{"formula": "Ba2Hf3O8", "sg": "#65", "xc": "r2SCANh", "calculated band gap [eV]": 4.81}
{"formula": "Fe3Rh7", "sg": "Cmmm", "xc": "DFT (r2SCAN)", "volume [Å³/atom]": 13.4}
{"formula": "PbFe4S7", "sg": "#1", "xc": "DFT (r2SCAN)", "net moment [μB/atom]": 0.00}
{"formula": "Fe3Ni3Al2Si12", "sg": "#44", "xc": "DFT (r2SCAN)", "energy of formation [eV/atom]": -0.22}